DFT results

- otherwise H-covered Si(111), reaction SiCl4(g) → SiCl3* + Cl* (dissociative adsorption) at two neighbouring top atoms (bare Si and bare Si), 1.15 nm² cell: HSE06-D3(BJ)//r²SCAN+rVV10 (remark: not checked against measurements) pre-reaction adsorption energy, negative when bound -0.53 eV, product energy referenced to the separated reactants -2.89 eV
- α-quartz SiO<sub>2</sub>(0001) slab at a geminal hydroxyl coverage of 9.7 OH/nm², etch step (*O)2SiF2 + CHF3(g) → (*O)SiF3 + *OCHF2 (CHF3 breaking the Si-O back bond), periodic slab with a lateral area of 1.44 nm²: HSE06-D3(BJ)//r²SCAN+rVV10 with a CCSD(T) cluster correction (remark: not checked against measurements) initial-state adsorption energy E<sub>ad</sub> (negative for binding) -0.29 eV, relative energy of the product (separated reactants = 0) 1.62 eV